r2SCAN run on the Σ5 (210)[001] symmetric tilt grain boundary in rock-salt MgO finished: shortest Mg-Mg distance = 2.88 Å, shortest Mg–O separation = 1.97 Å, shortest O-O distance = 2.89 Å